DFT results

With DFT-PBEsol, we obtain for Zn2SnO4 in I-42d a calculated minimum vertical band gap of 0.883 eV.

Calculations on B3 BeSe with GW (G₀W₀@PBE) yield a calculated minimum vertical band gap of 5.569 eV. Experimentally, it has a smallest direct gap of 5.5 eV (zincblende, direct gap at zone centre).